DFT results

Formula & Symmetry & Case & Theory & Remark & sum of C atomic spin populations [electrons] & sum of Si atomic spin populations [electrons] & sum of Ti atomic spin populations [electrons] \\
\hline
4H-SiC & P63mc & Si on C's site next to Ti on Si's site, 4H polytype, charge +3, spin 1/2, on the quasi-cubic site of C and the quasi-cubic site of Si, about Cs symmetry & DD-PBE0 on HSE06 geometries & the ground state is unsure & 0.17 & 0.26 & 0.57 \\